Computed values

| compound | case | method | remark | result |
|---|---|---|---|---|
| amorphous oxide with a metal composition of In:Ga:Zn = 3:2:1 | O atom (bonded to 3 In and 1 Zn; 2.50 Å from the defect) at an O vacancy holding one H (charge +1; as H on metal; the missing O was bonded to 4 In; nearest metals In at 2.0 Å, In at 2.2 Å, In at 2.2 Å, In at 2.3 Å and Ga at 3.3 Å) | LAK on r²SCAN geometries | such values missed their lab check; a learned potential made the glass | C_Q (e²qQ/h) of ¹⁷O 3.84 MHz |
| amorphous indium-zinc oxide (2:1 In:Zn) | O atom (bonded to 3 In; to 3 In and 1 Zn without the defect; 1.87 Å from the defect) at an O vacancy (charge +2; the missing O was bonded to 3 In; nearest metals In at 2.1 Å, In at 2.5 Å, In at 2.8 Å, Zn at 3.0 Å and Zn at 3.3 Å) | HSE06 on r²SCAN geometries | such values missed their lab check; a learned potential made the glass; includes a lasting rearrangement of the glass; the sign means little, as η is near 1 | C_Q (e²qQ/h) of ¹⁷O -3.65 MHz |
| amorphous indium-zinc oxide (1:2 In:Zn) | O atom (bonded to 1 In and 3 Zn; 3.62 Å from the defect) at interstitial H (charge +1; as a hydroxyl; nearest metals Zn at 2.5 Å, Zn at 2.6 Å, Zn at 2.6 Å, Zn at 2.7 Å and Zn at 2.9 Å) | r²SCAN | such values missed their lab check; a learned potential made the glass | C_Q (e²qQ/h) of ¹⁷O -1.97 MHz; electric field gradient asymmetry parameter 0.48 |
| amorphous oxide with a metal composition of In:Ga:Zn = 2:1:2 | O atom (bonded to 2 In and 1 Zn; 2.85 Å from the defect) at an O vacancy holding one H (charge -1; as H on metal; the missing O was bonded to 3 In and 1 Zn; nearest metals In at 1.8 Å, In at 2.2 Å, Zn at 2.2 Å, In at 2.3 Å and Zn at 3.7 Å) | LAK on r²SCAN geometries | such values missed their lab check; a learned potential made the glass; it may ionize in a larger cell; metals trap two of the electrons, and in HSE06 such forms are almost never as stable as charge +1 | C_Q (e²qQ/h) of ¹⁷O 5.46 MHz |
| amorphous gallium-zinc oxide (2:1 Ga:Zn) | O atom (bonded to 2 Ga and 1 Zn; 3.41 Å from the defect) at interstitial H (charge +1; as a hydroxyl; nearest metals Ga at 2.3 Å, Ga at 2.6 Å, Ga at 2.7 Å, Ga at 3.1 Å and Ga at 3.3 Å) | LAK on r²SCAN geometries | such values missed their lab check; a learned potential made the glass; includes a lasting rearrangement of the glass | C_Q (e²qQ/h) of ¹⁷O 5.33 MHz |
| amorphous indium-gallium oxide (2:1 In:Ga) | O atom (bonded to 2 In and 2 Ga; to 1 In and 2 Ga without the defect; 2.59 Å from the defect) at an O vacancy holding one H (charge -1; as H on metal; the missing O was bonded to 2 In and 1 Ga; nearest metals Ga at 1.5 Å, In at 2.0 Å, In at 2.6 Å, In at 3.2 Å and Ga at 3.2 Å) | LAK on r²SCAN geometries | such values missed their lab check; a learned potential made the glass; it may ionize in a larger cell; metals trap two of the electrons, and in HSE06 such forms are almost never as stable as charge +1 | C_Q (e²qQ/h) of ¹⁷O -2.19 MHz |
| amorphous oxide with a metal composition of In:Ga:Zn = 1:4:1 | O atom (bonded to 3 Ga; 3.12 Å from the defect) at an O vacancy (charge 0; the missing O was bonded to 1 In and 3 Ga; nearest metals Ga at 1.5 Å, Ga at 2.0 Å, Ga at 2.4 Å, In at 2.5 Å and Ga at 3.2 Å) | LAK on r²SCAN geometries | such values missed their lab check; a learned potential made the glass | C_Q (e²qQ/h) of ¹⁷O 4.31 MHz |
| amorphous oxide with a metal composition of In:Ga:Zn = 1:1:2 | O atom (bonded to 2 In and 2 Zn; 3.69 Å from the defect) at an O vacancy with one H 2.1 Å away (charge -1; as H on metal; the missing O was bonded to 2 Ga and 1 Zn; the metals nearest to the vacant site are Ga at 1.4 Å, Ga at 1.4 Å, Zn at 2.1 Å, In at 3.1 Å and Zn at 3.1 Å) | r²SCAN | such values missed their lab check; a learned potential made the glass; metals trap two of the electrons, and in HSE06 such forms are almost never as stable as charge +1 | C_Q (e²qQ/h) of ¹⁷O -2.69 MHz; electric field gradient asymmetry parameter 0.20 |